Calculated properties

| Crystal | Symmetry | Functional | Remark | Compression modulus [GPa] |
|---|---|---|---|---|
| magnesium boron nitride | P4/mmm | PET-MAD-S 1.6 (machine-learned potential) | - | 118 |
| Li2CdSiTe2Se2 | C2 | PBEsol | - | 33 |
| SrYO4 (strontium yttrium oxide) | C2/m | PBEsol | - | 71 |
| intermetallic Ba2Ca3Ag2 | C2/m | PET-MAD-S 1.6 (machine-learned potential) | doubtful: it relaxed to a cell whose proportions differ from the given one's by over 8% | 22 |
| ordered In0.6Al0.4P0.8As0.2 | C2 | PET-OMAD-S (machine-learned potential) | - | 69 |
| GdCuIn | P-62m | PBEsol | - | 82 |
| intermetallic PdCu2Sn2 | P-6m2 | PBEsol | - | 111 |
| intermetallic CoNi5Al9 | R3 | PET-OMat-S (machine-learned potential) | - | 133 |
| TiV3C2AsP | Cm | PET-OMat-S (machine-learned potential) | - | 193 |
| Ga6PSb3As2 | C2 | PBEsol | - | 60 |
| In3P2Sb | Cmc2_1 | PBEsol | - | 56 |
| ordered Cs0.5K0.5O4Br0.5Cl0.5 | R3m | HSE06 | - | 13 |
| ordered AlAs0.5Sb0.5 | P3m1 | PET-OMat-S+D3(BJ) (machine-learned potential) | - | 62 |
| intermetallic W5Mo7 | C2/m | MACE-MPA-0 (machine-learned potential) | - | 334 |
| AgAlSiTeSe3 | P1 | HSE06 | - | 33 |
| Mg2Sc2Co | I4/mmm | PET-OMat-S (machine-learned potential) | - | 52 |